Simulation summary

AM05 gives the (100) surface of B19 TiAu (Pmma) (9.2 Å film) a density of states N(E) averaged over approximately E_F ± 0.2 eV of 1.340 states/eV per atom, a DOS spin polarization near E_F of 1.16 % and a maximum spin magnetic moment on a single atom of 1.077 μ_B.

DFT (PBEsol) gives Y3CBi (No. 127) a density of states N(E) averaged over approximately E_F ± 0.2 eV of 0.617 states/eV per atom.